DFT results

Q: What does r2SCAN give for a Ga atom (neighbours O at 1.85, 1.89, 1.89 and 2.02 Å; H at 1.76 Å; nearest metal In at 2.91 Å; 1.76 Å from the defect) at interstitial H (charge -1; as H on metal; nearest metals Ga at 1.8 Å, In at 2.0 Å, In at 2.7 Å, In at 3.1 Å and In at 3.4 Å) in amorphous In-Ga-O with In:Ga = 1:1 (remark: not checked against measurements; a learned potential made the glass; usually not the lowest form at this charge; includes a lasting rearrangement of the glass; without the cell's charged background, about 0.2 eV higher per unit of positive charge; with the core hole its sign may differ)?
A: The initial-state ΔBE(Ga 1s) vs. the Ga mean in the defect-free film is -0.16 eV and the change in the atom's initial-state Ga 1s binding energy on introducing the defect is 0.12 eV.

Task: estimate the r2SCAN result for a Ga atom (bonded to 5 O; 3.37 Å from the defect) at an O vacancy holding two H (charge 0; as two H on metals; the missing O was bonded to 3 Ga; nearest metals Ga at 1.7 Å, Ga at 1.9 Å, Ga at 2.1 Å, Ga at 2.9 Å and Ga at 3.2 Å) in a-Ga2O3 (remark: not checked against measurements; a learned potential made the glass; with the core hole its sign may differ).
Answer: initial-state ΔBE(Ga 1s) vs. the Ga mean in the defect-free film -0.11 eV and change in the atom's initial-state Ga 1s binding energy on introducing the defect 0.07 eV

Q: What does r2SCAN give for a Ga atom (bonded to 4 O; 3.69 Å from the defect) at an O vacancy holding two H (charge +2; as one H on metal and a hydroxyl; the missing O was bonded to 2 In, 1 Ga and 1 Zn; nearest metals Ga at 1.7 Å, In at 2.2 Å, Zn at 2.6 Å, In at 2.7 Å and Ga at 3.7 Å) in a-InGaZnO (In:Ga:Zn = 1:3:2) (remark: not checked against measurements; a learned potential made the glass; without the cell's charged background, about 0.2 eV higher per unit of positive charge; with the core hole its sign may differ)?
A: The initial-state ΔBE(Ga 1s) vs. the Ga mean in the defect-free film is 0.43 eV and the change in the atom's initial-state Ga 1s binding energy on introducing the defect is 0.09 eV.

Task: estimate the r2SCAN result for a Ga atom (bonded to 5 O; 3.56 Å from the defect) at an O vacancy holding two H (charge +2; as one H on metal and a hydroxyl; the missing O was bonded to 3 Ga; nearest metals Ga at 2.0 Å, Ga at 2.2 Å, Ga at 2.6 Å, Ga at 3.2 Å and Ga at 3.4 Å) in amorphous In-Ga oxide (In:Ga = 1:5) (remark: not checked against measurements; a learned potential made the glass; without the cell's charged background, about 0.2 eV higher per unit of positive charge; with the core hole its sign may differ).
Answer: initial-state ΔBE(Ga 1s) vs. the Ga mean in the defect-free film 0.56 eV and change in the atom's initial-state Ga 1s binding energy on introducing the defect 0.42 eV

Q: What does r2SCAN give for a Ga atom (bonded to 4 O; 2.94 Å from the defect) at interstitial H (charge -1; as a hydroxyl; nearest metals Zn at 2.4 Å, Zn at 2.4 Å, Ga at 2.5 Å, In at 2.9 Å and Ga at 2.9 Å) in InGaZnO4 in a low-density amorphous state at 5.53 g/cm³ (remark: not checked against measurements; a learned potential made the glass; metals trap two of the electrons, and in HSE06 such forms are almost never as stable as charge +1; includes a lasting rearrangement of the glass; without the cell's charged background, about 0.2 eV higher per unit of positive charge; with the core hole its sign may differ)?
A: The initial-state ΔBE(Ga 1s) vs. the Ga mean in the defect-free film is -0.33 eV and the change in the atom's initial-state Ga 1s binding energy on introducing the defect is 0.00 eV.

Q: What does r2SCAN give for a Ga atom (bonded to 4 O; 3.03 Å from the defect) at an O vacancy holding one H (charge -1; as H on metal; the missing O was bonded to 1 In and 2 Ga; nearest metals Ga at 1.7 Å, In at 1.8 Å, Ga at 2.3 Å, Ga at 3.2 Å and Ga at 3.3 Å) in amorphous In-Ga-Zn oxide (In:Ga:Zn = 1:4:1) (remark: not checked against measurements; a learned potential made the glass; metals trap two of the electrons, and in HSE06 such forms are almost never as stable as charge +1; without the cell's charged background, about 0.2 eV higher per unit of positive charge; with the core hole its sign may differ)?
A: The initial-state ΔBE(Ga 1s) vs. the Ga mean in the defect-free film is 0.38 eV and the change in the atom's initial-state Ga 1s binding energy on introducing the defect is 0.06 eV.

Task: estimate the r2SCAN result for a Ga atom (neighbours O at 1.86, 1.89, 1.91 and 2.04 Å; H at 1.81 Å; nearest metal In at 3.04 Å; 1.81 Å from the defect) at interstitial H (charge -1; as H on metal; nearest metals Ga at 1.8 Å, In at 2.0 Å, Zn at 2.4 Å, In at 2.5 Å and Ga at 2.8 Å) in a-InGaZnO (In:Ga:Zn = 3:2:1) (remark: not checked against measurements; a learned potential made the glass; usually not the lowest form at this charge; includes a lasting rearrangement of the glass; without the cell's charged background, about 0.2 eV higher per unit of positive charge; with the core hole its sign may differ).
Answer: initial-state ΔBE(Ga 1s) vs. the Ga mean in the defect-free film 0.02 eV and change in the atom's initial-state Ga 1s binding energy on introducing the defect -0.04 eV

Q: What does r2SCAN give for a Ga atom (bonded to 4 O; 2.71 Å from the defect) at interstitial H (charge +1; as a hydroxyl; nearest metals Ga at 2.2 Å, Zn at 2.4 Å, Zn at 2.5 Å, Zn at 2.6 Å and Ga at 2.7 Å) in amorphous Ga-Zn-O with Ga:Zn = 1:1 (remark: not checked against measurements; a learned potential made the glass; without the cell's charged background, about 0.2 eV higher per unit of positive charge; with the core hole its sign may differ)?
A: The initial-state ΔBE(Ga 1s) vs. the Ga mean in the defect-free film is 0.21 eV and the change in the atom's initial-state Ga 1s binding energy on introducing the defect is 0.17 eV.

Task: estimate the r2SCAN result for a Ga atom (bonded to 5 O; 2.50 Å from the defect) at interstitial H (charge -1; as a hydroxyl; nearest metals In at 2.5 Å, Ga at 2.5 Å, In at 2.6 Å, In at 2.6 Å and In at 2.9 Å) in amorphous In-Ga-O with In:Ga = 2:1 (remark: not checked against measurements; a learned potential made the glass; it may ionize in a larger cell; metals trap two of the electrons, and in HSE06 such forms are almost never as stable as charge +1; includes a lasting rearrangement of the glass; without the cell's charged background, about 0.2 eV higher per unit of positive charge; with the core hole its sign may differ).
Answer: initial-state ΔBE(Ga 1s) vs. the Ga mean in the defect-free film -0.20 eV and change in the atom's initial-state Ga 1s binding energy on introducing the defect 0.14 eV

Task: estimate the r2SCAN result for a Ga atom (bonded to 4 O; 3.25 Å from the defect) at interstitial H (charge -1; as a hydroxyl; nearest metals Zn at 2.3 Å, Zn at 2.5 Å, In at 2.5 Å, In at 2.8 Å and Ga at 3.0 Å) in amorphous In-Ga-Zn oxide (In:Ga:Zn = 3:1:1) (remark: not checked against measurements; a learned potential made the glass; metals trap two of the electrons, and in HSE06 such forms are almost never as stable as charge +1; includes a lasting rearrangement of the glass; without the cell's charged background, about 0.2 eV higher per unit of positive charge; with the core hole its sign may differ).
Answer: initial-state ΔBE(Ga 1s) vs. the Ga mean in the defect-free film 0.44 eV and change in the atom's initial-state Ga 1s binding energy on introducing the defect 0.12 eV

Task: estimate the r2SCAN result for a Ga atom (bonded to 4 O; 3.66 Å from the defect) at interstitial H (charge -1; as H on metal; nearest metals Zn at 1.7 Å, Zn at 1.7 Å, Zn at 2.6 Å, Ga at 2.6 Å and Zn at 3.4 Å) in amorphous Ga-Zn-O with Ga:Zn = 1:2 (remark: not checked against measurements; a learned potential made the glass; usually not the lowest form at this charge; without the cell's charged background, about 0.2 eV higher per unit of positive charge; with the core hole its sign may differ).
Answer: initial-state ΔBE(Ga 1s) vs. the Ga mean in the defect-free film -0.25 eV and change in the atom's initial-state Ga 1s binding energy on introducing the defect 0.01 eV

Q: What does r2SCAN give for a Ga atom (with a share of the trapped electrons; neighbours O at 1.80, 1.81 and 1.83 Å; nearest metal Zn at 3.08 Å; 2.48 Å from the defect) at an O vacancy (charge 0; the missing O was bonded to 1 Ga and 3 Zn; nearest metals Zn at 1.4 Å, Zn at 1.6 Å, Zn at 2.0 Å, Ga at 2.5 Å and Zn at 2.9 Å) in a-InGaZnO (In:Ga:Zn = 1:3:6) (remark: not checked against measurements; a learned potential made the glass; with the core hole its sign may differ)?
A: The initial-state ΔBE(Ga 1s) vs. the Ga mean in the defect-free film is 0.95 eV and the change in the atom's initial-state Ga 1s binding energy on introducing the defect is 0.83 eV.

Task: estimate the r2SCAN result for a Ga atom (bonded to 5 O; 3.36 Å from the defect) at interstitial H (charge -1; as H on metal; nearest metals Zn at 1.6 Å, In at 1.9 Å, In at 3.0 Å, Zn at 3.3 Å and Zn at 3.3 Å) in a-InGaZnO (In:Ga:Zn = 2:2:1) (remark: not checked against measurements; a learned potential made the glass; usually not the lowest form at this charge; includes a lasting rearrangement of the glass; without the cell's charged background, about 0.2 eV higher per unit of positive charge; with the core hole its sign may differ).
Answer: initial-state ΔBE(Ga 1s) vs. the Ga mean in the defect-free film 0.27 eV and change in the atom's initial-state Ga 1s binding energy on introducing the defect 0.06 eV

Task: estimate the r2SCAN result for a Ga atom (bonded to 4 O; 2.60 Å from the defect) at an O vacancy (charge +2; the missing O was bonded to 2 Ga and 1 Zn; nearest metals Zn at 2.2 Å, Ga at 2.3 Å, Ga at 2.6 Å, Zn at 3.3 Å and Zn at 3.5 Å) in a-InGaZnO (In:Ga:Zn = 1:2:1) (remark: not checked against measurements; a learned potential made the glass; without the cell's charged background, about 0.2 eV higher per unit of positive charge; with the core hole its sign may differ).
Answer: initial-state ΔBE(Ga 1s) vs. the Ga mean in the defect-free film -0.29 eV and change in the atom's initial-state Ga 1s binding energy on introducing the defect 0.11 eV